Calculated properties

Q: What does r2SCAN give for an H atom (neighbours Ga at 1.68 Å (which has 4 O), In at 2.17 Å (4 O); nearest O at 2.59 and 2.62 Å) at an O vacancy holding two H (charge +2; as one H on metal and a hydroxyl; the missing O was bonded to 2 In and 1 Ga; nearest metals Ga at 1.8 Å, In at 2.3 Å, In at 2.4 Å, Zn at 3.4 Å and Zn at 3.7 Å) in amorphous In-Ga-Zn oxide (In:Ga:Zn = 5:1:6) (remark: such values missed their lab check, which had only other elements; a learned potential made the glass)?
A: The NQCC C_Q for ²H is 0.060 MHz and the η (EFG) is 0.20.

Q: What does r2SCAN give for Zr interstitial in a-W₄N (seeded in the largest open-volume sites and relaxed, site-averaged) (remark: this method missed its lab check; a learned potential made the glass; other atoms move most in some hops; the glass settled further at some sites; single hops understate the barrier to diffusion)?
A: The energy barrier of the most facile single hop is 2.48 eV and the solution energy at the saddle point of the lowest-barrier hop, relative to bulk Zr is 2.50 eV.

Task: estimate the HISS result for near-interface N_Si in the SiO₂/Si(001) system (2.9 Å into the Si from interface 2, Si coordination 4) (remark: one site in one model; the same calculation in HSE06 missed its lab check).
Answer: defect effective U parameter centered on charge state 0 0.96 eV

Task: estimate the r2SCAN result for an In atom (neighbours O at 2.07, 2.11, 2.13, 2.20, 2.39 and 2.40 Å; nearest metal Zn at 2.84 Å; 5.5 Å from the defect) at an O vacancy with one H 2.8 Å away (charge 0; as H on metal; the missing O was bonded to 1 Ga and 3 Zn; the metals nearest to the vacant site are Zn at 1.9 Å, In at 2.2 Å, Zn at 2.6 Å, Zn at 2.7 Å and Zn at 3.1 Å) in non-crystalline InGaZnO₄ formed by cooling at 3 kelvin per picosecond (remark: a learned potential made the glass; it may ionize in a larger cell; this form is never the stable one in HSE06).
Answer: atomic s spin population ρ_s in the PAW sphere 0.002 electrons, p component of the local spin magnetization in the PAW sphere 0.001 electrons and atomic d spin population ρ_d within the PAW radius 0.000 electrons

Task: estimate the rev-vdW-DF2//r2SCAN+rVV10 result for PH3 adsorbed on α-cristobalite SiO2(101) with 4.9 OCH3 per nm² (coverage 0.61 per nm², intact) (remark: not checked against measurements).
Answer: adsorption energy E_ads (negative = exothermic) -0.15 eV

Task: estimate the HSE06 result for interstitial H near the interface of HfO2 on Si(001) (0.7 Å into the amorphous HfO2 from interface 1, the upper (001) face of Si against HfO2, bonded to 1 O at charge +1, bonded to 1 Hf + 1 Si at charge -1) (remark: one site in one model).
Answer: net magnetic moment (spin only) in charge state -1 0.00 μB, H–Si bond length, the shortest bond of the H atom, in charge state -1 1.730 Å and IAO partial charge on H (charge state -1) -0.29 e

Q: What does r2SCAN+rVV10 give for the band of the bend of SH bonded to three Zn (the higher in wavenumber of 2 such; one mode per cell) at the reacting site before the step S-H* + HfCl4 → S-HfCl3* + HCl on mixed adlayer of H₂S, SH and H on sphalerite-structure ZnS(110), formed by adsorbing one molecule per top-layer Zn and dissociating a third of the molecules (cell area 1.2 nm²)?
A: The wave number (harmonic) is 603 cm⁻¹ and the vibrational wavenumber in the harmonic approximation with hydrogen exchanged for deuterium is 437 cm⁻¹.

Q: What does r2SCAN+rVV10 on r2SCAN geometries give for Mn interstitial in a-InGaZnO₄ (+3 charge state, Fermi level at the middle of the gap, averaged over supercells using the most stable site in each) (remark: not checked against measurements; a learned potential made the glass)?
A: The E_sol vs. bulk Mn is -4.16 eV and the solution energy relative to a free Mn atom is -7.62 eV.

Task: estimate the harmonic transition-state theory on r2SCAN+rVV10//rev-vdW-DF2 result for scission of surface-bound Hf(HCl)(NH₂)Cl into surface-bound Hf(NH₂)Cl and HCl on the Hf/N termination of HfN(100) (remark: the same calculation in rev-vdW-DF2 missed its lab check on barriers; freeing the products takes more than this barrier; a reactant or product has no intact minimum; further bonds break past the saddle).
Answer: log10(k_f/s⁻¹) at 200 °C 10.3, log10(k_f/s⁻¹) at 300 °C 10.7 and log10(k_f/s⁻¹) at 400 °C 11.0

Task: estimate the PBE0-D3(BJ)/SMD//B3LYP-D4 with no outer waters result for the aqueous conversion of [La(C4H5O6)(H2O)7]²⁺ (square antiprismatic, singlet, ligand bound by 1 carboxyl O, protonated at alcohol O ×2 and carboxyl O) to [La(C4H5O6)(H2O)6]²⁺ (dodecahedral, singlet, ligand bound by 1 alcohol OH and 1 carboxyl O, protonated at alcohol O, carboxyl O and coordinated alcohol O) (balanced by liquid water; ligand, in any protonation state: L-tartrate) (remark: not checked against measurements).
Answer: Gibbs energy change under standard-state conditions at 25 °C -11.0 kJ/mol

Task: estimate the HSE06-D3(BJ)//r2SCAN+rVV10 result for the etch step (*N)SiF3 + HF(g) + NH3(g) → *NH + NH3(g) + SiF4(g) (HF breaking the last Si-N back bond, with NH3 as the proton's relay; once the site has reacted with 2 HF) on β-Si₃N₄(0001) with F and NH coverages of 6.0 and 6.0 nm⁻² (1.50 nm² surface cell) (remark: not checked against measurements).
Answer: total adsorption energy of the two co-adsorbed reactants (negative for exothermic adsorption) -1.20 eV, E(separated products) − E(separated reactants) -0.72 eV, energy of the adsorbed products relative to the separated reactants -1.46 eV and ΔE for desorbing both volatile reaction products 0.74 eV

Task: estimate the PBEsol on HSE06 geometries result for a Nb_Hf-Ba_Hf pair in monoclinic HfO₂ (space group P2₁/c) (charge 0, spin 1/2, about C1 symmetry, nucleus: Hf with 7 O at 2.03 to 2.22 Å, 2.17 Å from the atom with the most spin) (remark: this charge is never the stable one).
Answer: spin density integrated over the atom's Voronoi cell -0.005 electrons

Q: What does HSE06 ΔSCF on r2SCAN+rVV10 geometries give for an N atom (in C11H24N3Zr; bonded to 2 C and Zr; accepting an H bond from O; one of 2 alike) of reacted ZrCp(NMe2)3 (turned into C11H24N3Zr (with H from the slab, on O)) on amorphous Al2O3 with 7.2 OH per nm² (coverage 0.45 per nm²) (remark: not checked against measurements; one small patch, and a learned potential made the glass; the surface is metastable, as it has a lower form; other products may be lower)?
A: The N 1s core-level binding-energy shift relative to N bonded to 2 C and Zr in gaseous ZrCp(NMe2)3, averaged over 3 such atoms is 0.16 eV.

Q: What does harmonic transition-state theory on rev-vdW-DF2 give for the reaction Mo((CH₃)₃CN)2Cl₂* → Mo((CH₃)₃CN)Cl₂* + (CH₃)₃CN* on Mo(110) precovered with 11.4 O per nm² (surface cell area 1.75 nm²) (remark: this method missed its lab check on clean surfaces' barriers; the layer has a lower arrangement that the search missed; the layer rearranges into a higher form than its reference, and a lower one may exist; may be too fast, as any rise to the separated fragments isn't counted)?
A: The log₁₀ of the reaction probability per gas-surface collision at 300 °C, without blocking by the layer is -0.8.

Task: estimate the HSE06 result for O interstitial near the o-Hf₀.₅Zr₀.₅O₂(100)/a-SiO₂ interface (0.2 Å into the orthorhombic Hf0.5Zr0.5O2 from interface 1, bonded to 1 Hf + 2 Zr at charge +1, bonded to 1 Hf + 2 Zr at charge -2) (remark: one site in one model; a metastable level; the defect moves or rebonds away from this site; this method missed its lab check).
Answer: ε(0/-1) − E_VBM (orthorhombic Hf₀.₅Zr₀.₅O₂) 2.76 eV, trap depth ε(0/-1) below the o-Hf₀.₅Zr₀.₅O₂ CBM 2.81 eV, ε(0/-1) − E_VBM, a-SiO₂ 3.36 eV, trap depth below the conduction band of amorphous SiO₂, 0/-1 transition 4.11 eV, ε(-1/-2) − E_VBM (orthorhombic Hf₀.₅Zr₀.₅O₂) 1.20 eV and trap depth ε(-1/-2) below the o-Hf₀.₅Zr₀.₅O₂ CBM 4.37 eV

Task: estimate the harmonic transition-state theory on rev-vdW-DF2 result for the reaction Sc(MeCp)3* → Sc(MeCp)2* + (MeCp)* on Al/Sc-terminated Al3Sc(111) precovered with 6.9 H per nm² (surface cell area 2.03 nm²) (remark: this method missed its lab check on clean surfaces' barriers; the barrier may be too high, as the path starts above the reactants' lowest state; the surface itself rearranges; the search may have missed a lower arrangement of the layer; any barrier to entering the layer is left out; no saddle was found on the path; may be too fast, as any rise to the separated fragments isn't counted).
Answer: log₁₀ of the reaction probability per gas-surface collision at 300 °C, without blocking by the layer -0.7